- low-density non-crystalline SiO2, one Kr atom, at one cell's bottleneck, in a ring of 10 Si and 10 O atoms, centred 2.87 Å from the nearest atom of the undisturbed glass, closest contact Kr to O 3.01 Å: PBE0-D3(BJ) on r²SCAN+rVV10 geometries (remark: not checked against measurements; the glass is a bond-switching model) bottleneck energy of the easiest permeation path through the glass, relative to the permeant in vacuum 0.02 eV, overall diffusion barrier along the optimal minimum-energy path (MEP) through the glass, referenced to the lowest-energy site 0.32 eV